Simulation summary

When RhPt3Al4 in R3 is calculated with r2SCAN meta-GGA, the C_abs/V of a small sphere in water (400–700 nm) is 16 μm²/μm³ and the C_abs/V of a small sphere in water (700–1350 nm) is 6.1 μm²/μm³.
When MgAgAl4 in C2/m is calculated with r2SCAN meta-GGA, the C_abs/V of a small sphere in water (400–700 nm) is 5.8 μm²/μm³ and the C_abs/V of a small sphere in water (700–1350 nm) is 1.9 μm²/μm³.